rhombohedral GaCoB2O6 (R-3, rhombohedral), spin-paired calculation / CAM-B3LYP / calculated Eg 7.66 eV
tetragonal CuPdZr2 (P4/mmm, tetragonal), +2% [110] uniaxial strain / TPSS / calculated Eg 0.00 eV
tetragonal Ta2HfGe2 (P4/mbm, tetragonal) / r2SCAN / calculated Eg 0.00 eV
FePt2Ga (I4/mmm), -1% uniaxial strain along [001] / WC / calculated Eg 0.00 eV
CeCoGeH (P4/nmm), -2.4% biaxial strain in the (110) plane / LDA / calculated Eg 0.00 eV
tetragonal RhCa2O4 (I4/mmm, tetragonal) / PBEsol+DMFT / calculated Eg 0.00 eV
tetragonal lead zinc tungstate (I4/m, tetragonal), at a pressure of 12 GPa / DD-RSH-CAM / calculated Eg 3.54 eV
hexagonal FeCsI3 (P6_3/mmc, hexagonal), FM ordering / WC / calculated Eg 0.00 eV
rhombohedral NiZnO2 (R3m, rhombohedral), up-up-down-down spin configuration / r2SCAN / calculated Eg 0.00 eV
CoGeO3 (R32), no spin / PBEsol / calculated Eg 0.00 eV
orthorhombic BrI (Cmcm, orthorhombic), under biaxial strain of -3% in the (001) plane / r2SCAN+D3(BJ) / calculated Eg 1.32 eV
triclinic C8H10INO (P-1, triclinic) / HSE06+D3 / calculated Eg 3.08 eV
rhombohedral Sn4InAu2 (R-3m, rhombohedral) / MS-PBEl / calculated Eg 0.00 eV
Ti3Ni4 (I4/mmm) / PBEsol / calculated Eg 0.00 eV
cubic tantalum monocarbide, under biaxial strain of -3.6% in the (111) plane / HSE12 / calculated Eg 0.00 eV
monoclinic ZrSnS2Se2 (C2/m, monoclinic) / BEEF-vdW / calculated Eg 0.00 eV